Calculated properties

We ran r²SCAN ΔSCF on substitutional arsenic on the nitrogen site adjacent to a missing nitrogen atom in gallium nitride (GaN) (charge +1, atom: As with 4 Ga at 2.26 to 2.29 Å, part of the defect) (remark: such values missed their lab check) and found that its As 3d XPS chemical shift vs. As on the Ga site (q = +2) is -4.66 eV, its initial-state contribution to the As 3d core-level shift relative to substitutional As on the Ga site in charge state +2 is -4.65 eV and its final-state relaxation contribution to the As 3d BE shift (reference: As on the Ga sublattice at charge +2) is -0.01 eV.

When [001](110) slip in cubic iron monoaluminide (FeAl) in Pm-3m, cubic is calculated with RPBE on r²SCAN geometries (remark: not checked against measurements), the unstable stacking energy, atoms relaxed only perpendicular to the fault plane is 1369 mJ/m².

When gaseous La(NH2)⁺ (doublet, cation of: amidolanthanum) is calculated with ωB97X-D3(BJ), the zero-point energy E_ZP is 0.630 eV.

We ran DFT (r2SCAN) on N_{i} diffusion in magnesium oxide (MgO) (path: the lowest for long-range travel, charge +1) (remark: the supercell may bias an open shell's anisotropy; not checked against measurements) and found that its lowest principal component of the activation elastic dipole tensor, transition state minus the orientation average of the ground state (positive if the crystal expands) is -6.7 eV, its intermediate principal component of the activation elastic dipole, saddle point minus orientation-averaged ground state (positive if it expands the crystal) is -2.2 eV and its maximum eigenvalue of the elastic dipole difference P_saddle − ⟨P_gs⟩, with ⟨ ⟩ the average over orientations (positive = expansive) is 9.0 eV.

When wurtzite-structure Al0.75Sc0.25N with 8.33% of its cation sites occupied by La ((0001) film, 0% biaxial strain, Al32Sc12La4N48 SQS cell, homogeneous polarization switching via the h-BN-like structure) is calculated with HSE06 on r²SCAN+rVV10 geometries (remark: not checked against measurements), the barrier height for polarization switching is 338.0 meV per formula unit.

We ran DFT (r2SCAN) on an O atom (neighbours Zn at 1.94 Å (which has 4 O), In at 2.14 Å (6 O), In at 2.23 Å (6 O), In at 2.38 Å (4 O); 2.79 Å from the defect) at an O vacancy (charge +1; the missing O was bonded to 3 In; nearest metals In at 1.8 Å, In at 2.3 Å, In at 3.4 Å, In at 3.6 Å and In at 3.7 Å) in amorphous In-Zn oxide (In:Zn = 2:1) (remark: a learned potential made the glass; it may ionize in a larger cell; this form is never the stable one in HSE06) and found that its integrated s spin density within the atom's PAW sphere is 0.007 electrons and its spin-up minus spin-down p occupancy of the atom's PAW sphere is 0.045 electrons.

We ran ωB97M-V//ωB97X-D3(BJ) on the gas-phase ion-pair process e⁻ + ZrF(OH)2 → ZrF(OH)⁺ + OH⁻ + e⁻ (remark: not checked against measurements) and found that its thermodynamic energy threshold E_thr at 0 K is 10.63 eV.

When an O atom (bonded to 1 In, 1 Ga and 2 Zn; 3.69 Å from the defect) at an O vacancy (charge +2; the missing O was bonded to 1 Ga and 2 Zn; nearest metals Zn at 2.6 Å, Zn at 2.8 Å, Zn at 2.9 Å, Ga at 2.9 Å and Ga at 3.5 Å) in amorphous InGaZnO4 is calculated with DFT (r2SCAN) (remark: not checked against measurements; a learned potential made the glass; without the cell's charged background, about 0.2 eV higher per unit of positive charge; with the core hole its sign may differ), the ΔE_B(O 1s, initial state) with respect to the pristine-film O average is 1.33 eV and the initial-state chemical shift of the O 1s XPS binding energy from the same atom's defect-free value is 0.20 eV.

We ran transition-state theory on ωB97M-V//r²SCAN+rVV10 on the reaction O-H* + Hf(OtBu)4 → O-Hf(OtBu)3* + tBuOH (Hf(OtBu)4 = tetrakis(tert-butoxo)hafnium) on a-WO3 with 4.1 OH/nm² (W native oxide model) (1.46 nm² supercell, gas pressure 10 Pa) (remark: not checked against measurements; an upper limit; one patch of a glass that a learned potential made) and found that its Arrhenius activation energy for desorption of the gaseous product at 250 °C is 1.16 eV and its 250 °C desorption rate constant of the gaseous product, as log10(k/s⁻¹) is 7.7.

We ran DLPNO-CCSD(T)/CBS//B3LYP-D4 plus ωB97M-V/SMD solvation on the Si(OH)3-SiH3 + ClO⁻ reaction in water (Si–Si bond oxidation, silicon cluster model) (oxidation in a single elementary step, 1 molar etchant, 3 more waters included explicitly) (remark: this method missed its lab check) and found that its relative Gibbs energy of the pre-reactive complex (25 °C, separated reactants as zero) is 13.8 kJ mol⁻¹, its Gibbs energy of the transition state relative to the separated reactants (2 Si-O bonds form, Si-Si breaks and O-Cl breaks, 25 °C) is 40.0 kJ/mol and its relative free energy of the product complex (PC) at 25 °C, with the sum of the isolated reactants set to zero is -523.3 kJ mol⁻¹.

When a Ga dangling bond (backed by three N) with added F near the interface of SiO2 on the polar faces of Al0.25Ga0.75N (in the Al0.25Ga0.75N layer, 0.6 Å from its metal-polar (0001) boundary with SiO2 (interface 1)) is calculated with DFT (r2SCAN) (remark: one site in one model; the site was built around H, so may be tight; a lower structure may be missing; the passivant also bonds to other atoms; not checked against measurements), the fluorine binding energy (positive when bound, relative to the free atom) for a charge-conserving reaction at q = 0 is 5.55 eV, the binding energy with respect to free atomic fluorine (positive if favorable) for a Fermi level at the Al0.25Ga0.75N valence band edge is 3.17 eV, the E_bind(F) (isolated-atom reference, exothermic positive, E_F at midgap of Al0.25Ga0.75N) is 4.62 eV and the energy gain on capture of a neutral F atom from vacuum (Fermi level at the Al0.25Ga0.75N conduction-band minimum, positive if exothermic) is 5.55 eV.

We ran a collision-limit estimate on r²SCAN-D4//PBE0-D3(BJ) on the gas-phase reaction [Ti(OH)4]2 → 2 Ti(OH)4 (remark: not checked against measurements) and found that its log10 of an upper bound on the high-pressure rate constant in s⁻¹ at 200 °C is 10.2, its log10 of an upper bound on the high-pressure rate constant in s⁻¹ at 300 °C is 11.9 and its log10 of an upper bound on the high-pressure rate constant in s⁻¹ at 400 °C is 13.0.

When acetic acid adsorbed on hydroxylated bixbyite Y2O3(111), with 3.1 bridging OH per nm² (molecular adsorption, coverage 0.52 nm⁻²) is calculated with r²SCAN+rVV10 (remark: not checked against measurements; at best metastable, as a reacted form is lower in r2SCAN+rVV10), the adsorbate binding energy E_b (more negative = stronger binding) is -1.50 eV.

We ran harmonic transition-state theory on optB88-vdW//rev-vdW-DF2 on surface decomposition of Si3H8* to SiH3SiH2SiH2* + H* on the Si termination of CoSi2(111) (remark: the same calculation in rev-vdW-DF2 missed its lab check on barriers; a pose with a barely broken bond is lower; the saddle is mainly another motion than the bond's breaking) and found that its 300 °C reverse rate constant per site at unit coverages, log10(k/s⁻¹) is 2.8.

When gaseous Ni(EtCp)F (name: (ethylcyclopentadienyl)fluoronickel) is calculated with ωB97X-D3(BJ), the smallest nickel–carbon internuclear separation (central atom to ligand) is 2.147 Å, the max. central atom-ligand distance d(Ni-C) is 2.162 Å, the distance between Ni and F is 1.766 Å and the EtCp-Ni-F angle is 169 degrees.

When a surface Si atom (bonded to 4 Ni and Si, and to O of the adsorbate; 0.1 Å above the adsorbate-free surface's top heavy atom) beside intact adsorbed CF3COOH on bare NiSi(010), in the setting Pnma, whose b is the shortest axis (coverage 0.89 per nm²) is calculated with r²SCAN ΔSCF on r²SCAN+rVV10 geometries (remark: its lab check passed, but had no case like this; the thin slab distorts; the surface is metastable, as it has a lower form; at best metastable, as a reacted form is lower), the Si 2p3/2 core-electron binding energy (CEBE) from E_F on a scale anchored to one measured line is 99.95 eV, the binding energy offset of the silicon 2p3/2 photoemission peak from the substrate's own peak is 0.38 eV, the Si 2p3/2 core-level shift excluding final-state screening, relative to the same line of the substrate is 0.16 eV and the Si 2p3/2 XPS shift due to final-state effects, measured from the substrate's own peak is 0.22 eV.

We ran LAK on r²SCAN geometries on an O atom (neighbours Ga at 1.96 Å (which has 4 O), Ga at 1.96 Å (5 O), Ga at 2.01 Å (5 O), Ga at 2.12 Å (4 O); 2.38 Å from the defect) at an O vacancy (charge +1; the missing O was bonded to 2 Ga and 1 Zn; nearest metals Ga at 1.6 Å, Ga at 1.7 Å, Zn at 2.2 Å, Ga at 2.9 Å and Ga at 3.2 Å) in amorphous Ga-Zn oxide (Ga:Zn = 5:1) (remark: not checked against measurements; a learned potential made the glass; this form is never the stable one in HSE06) and found that its oxygen-17 isotropic hyperfine coupling (HFC) is -157 MHz, its smallest-magnitude ¹⁷O A-tensor principal component is -136 MHz, its oxygen-17 principal hyperfine parameter A of intermediate magnitude is -136 MHz and its largest-magnitude ¹⁷O A-tensor principal component is -198 MHz.

When a Zn atom (bonded to 4 O at 1.96 to 2.06 Å) in amorphous In-Ga-Zn-O (In:Ga:Zn = 1:1:4) (quenched, defect-free, sample ID 4) is calculated with HSE06 on r²SCAN geometries (remark: such values missed their lab check; a learned potential made the glass), the ⁶⁷Zn quadrupole coupling constant (C_Q) is 23.4 MHz.

We ran DFT (PBEsol) on a single Ru adatom on Ru(0001) with Ge in a quarter of its top layer (remark: the added element's arrangement is assumed) and found that its nearest-neighbor Ru distance at the lowest-energy site is 2.32 Å, its vertical adatom height in the most favourable adsorption site, referenced to the clean surface's outermost atom is 1.42 Å, its Bader charge at the most stable site is -0.12 e and its absolute Hirshfeld spin moment of the adatom at its most stable site is 0.00 μB.

We ran DFT (LDA) on cubic rocksalt (B1) AlN with zinc and hafnium substituting 12.5% and 12.5% of the cations, respectively (relaxed lattice parameters and positions (zero stress), one Al36Zn6Hf6N48 SQS, no configurational averaging) (remark: the same calculation in r2SCAN+rVV10 missed its lab check) and found that its ΔE relative to wurtzite is 168.9 meV per formula unit.

We ran r²SCAN + a Boltzmann size-effect model on SrPd5 in P6/mmm (averaged over orientations, single crystal with fully diffuse surfaces) (remark: not checked against measurements; its bulk resistivity comes from a calculation that missed its lab check) and found that its resistivity of a 5 nm wide square wire at 295 K is 43.6 micro-ohm cm, its resistivity of a 10 nm wide square wire at 295 K is 31.9 micro-ohm cm, its resistivity of a 20 nm wide square wire at 295 K is 26.0 micro-ohm cm and its resistivity of a 50 nm wide square wire at 295 K is 22.5 micro-ohm cm.

When substitutional copper on the zinc site adjacent to a missing oxygen atom in zinc oxide (ZnO) (charge +2, spin 1/2, about Cs symmetry, nucleus: Zn with 4 O at 1.94 to 2.02 Å, 2.89 Å from the atom with the most spin, mean of 2 alike) is calculated with hybrid DFT (HSE06), the C_Q(⁶⁷Zn) is 9.46 MHz, the η is 0.75, the net unpaired spin inside the atomic Voronoi polyhedron is 0.000 electrons, the site-projected net spin of p character (PAW sphere) is -0.001 electrons and the d-projected spin magnetization within the atom's PAW sphere is 0.001 electrons.

When nitrogen on the aluminum site in aluminum nitride (AlN) (net spin moment: 0 μB for charge 0, 1 μB for charge -1, metastable defect configuration for charge -1) is calculated with DD-r²SCAN, the configuration-coordinate difference ΔQ between the q = 0 and q = -1 equilibrium geometries is 3.57 amu^½ Å and the peak atomic displacement for the 0/-1 charge-state pair is 0.57 Å.

When the reaction Si2H6* → 2 SiH3* on Si-terminated tetragonal MoSi2(112) precovered with 7.3 O per nm² (1.24 nm² cell) is calculated with optB88-vdW//rev-vdW-DF2 (remark: the same calculation in rev-vdW-DF2 missed its lab check on clean surfaces' barriers; the layer has a lower arrangement that the search missed; the surface itself rearranges; counts from the reactant's rearranged layer; may include a further rebuilding of the surface; DFT didn't follow the whole path), the ΔΔE_TS (covered − clean, each vs. gas phase) is -0.25 eV.

We ran HSE06-D3(BJ)//r²SCAN+rVV10 on the ligand transfer F* + HCl → Cl* + HF, which hands Cl to the added Zr atom (originally bonded to 6 F) on β-ZrF4(100) plus one ZrF4 formula unit (surface area of 1.54 nm² per cell) (remark: r2SCAN+rVV10 missed its lab check on barriers; the saddle may be that of another motion) and found that its activation barrier relative to the adsorbed state is 0.14 eV, its transition-state energy relative to the separated reactants is -0.40 eV, its transition-state energy relative to the adsorbed products is 0.29 eV and its max_(i<j) (E_j − E_i) along the reaction path, including desorption is 1.00 eV.

We ran DLPNO-CCSD(T)/CBS//B3LYP-D4 plus ωB97M-V/SMD solvation on the aqueous cleavage of the B-N bond of B(OH)2-NHBH2 (a cluster model of boron nitride) by water (3 further explicit waters, in pure water, associative path) (remark: this method missed its lab check) and found that its relative Gibbs energy of the pre-reactive complex (25 °C, separated reactants as zero) is 17.5 kJ mol⁻¹, its ΔG of TS1 for B-O bond formation at 25 °C with respect to the separate reactants is 53.9 kJ mol⁻¹, its Gibbs free energy change for forming the intermediate adduct from the separated reactants at 25 °C is 45.3 kJ mol⁻¹, its relative Gibbs energy of TS2 at 25 °C (B-N cleavage and 4 H transfers, separated reactants set to zero) is 113.5 kJ mol⁻¹ and its relative free energy of the product complex (PC) at 25 °C, with the sum of the isolated reactants set to zero is -15.4 kJ mol⁻¹.

We ran RPBE on r²SCAN+rVV10 geometries on a shorted capacitor of tetragonal (P4mm) PbZr0.5Ti0.5O3 (001) between NiO2-ended LaNiO3(001) electrodes (17 cation planes thick, ending in PbO, ordered alloy, cubic perovskite LaNiO3 strained to fit the film, abrupt single-domain model) (remark: the same calculation in r2SCAN+rVV10 missed its lab check; the electrode is strained by up to 5.1%; sensitive to spin; carriers spilled into the film in r2SCAN+rVV10, so barriers and fields reflect a pinned band edge, not the interface; includes any change in the interface's bonding) and found that its electron barrier with polarization pointing away from the electrode minus that with it pointing toward the electrode is 1.18 eV.

We ran transition-state theory on r²SCAN-D4//PBE0-D3(BJ) on the gas-phase reaction SeH2 + NH3 → SeH(NH2) + H2 (remark: not checked against measurements; the barrier from the reactants' complex may be much higher) and found that its log10 of the pseudo-first-order rate constant in s⁻¹ at 100 Pa of co-reactant and 200 °C is -28.7, its log10 of the pseudo-first-order rate constant in s⁻¹ at 100 Pa of co-reactant and 300 °C is -23.2 and its log10 of the pseudo-first-order rate constant in s⁻¹ at 100 Pa of co-reactant and 400 °C is -19.3.

When the Al/Co-terminated (110) face of CoAl with one chlorine atom substituted at a top-layer aluminum site (Cl displaced from the lattice site after relaxation) is calculated with rev-vdW-DF2, the h_Cl above the clean-surface top atomic plane is 1.45 Å, the shift of Cl from its lattice site is 1.94 Å, the distance from the chlorine atom to its nearest cobalt neighbor is 2.22 Å, the Bader charge on Cl is -0.49 e and the maximal displacement magnitude among host atoms is 0.16 Å.

We ran DFT (r2SCAN) on hexagonal Ge3 Zr5 in P6_3/mcm, hexagonal (r2SCAN-relaxed structure) and found that its ballistic conductance per unit area across the (0001) plane is 0.357 ×10¹⁵ S/m², its ballistic conductance per unit area across the (10-10) plane is 0.238 ×10¹⁵ S/m², its ballistic conductance per unit area across the (11-20) plane is 0.241 ×10¹⁵ S/m² and its ballistic conductance per unit area across the (10-11) plane is 0.331 ×10¹⁵ S/m².

We ran PBEsol ΔSCF on r²SCAN+rVV10 geometries on an O atom (in OH; bonded to H, and to Si of the surface; one of 2 alike) of reacted H2O2 (split into 2 × OH (on Si)) on Si(100)-p(2×2) (clean, buckled dimers) (areal coverage of 0.85 per square nanometer) (remark: not checked against measurements; other products may be lower) and found that its chemical shift ΔE_b of the O 1s photoelectron line, referred to O attached to H and a second O in gas-phase H2O2 is -3.96 eV.

We ran r²SCAN+rVV10 on a wurtzite Al0.75Sc0.25N(0001) capacitor with Hf(0001) electrodes under short-circuit boundary conditions (8 cation planes thick, ordered alloy with zigzag chains of the rarer cation, hcp Hf strained to fit the film, single domain, at the interface that the polarization points away from) (remark: not checked against measurements; an interface reacted) and found that its interfacial N–Hf contact density (N in the film, Hf in the electrode) is 50.2 per nm², its shortest N(film)–Hf(electrode) distance is 2.18 Å, its mean contact distance d(N_film–Hf_electrode) is 2.28 Å, its interfacial Al–Hf contact density (Al in the film, Hf in the electrode) is 25.1 per nm², its shortest Al(film)–Hf(electrode) distance is 2.85 Å and its mean contact distance d(Al_film–Hf_electrode) is 2.93 Å.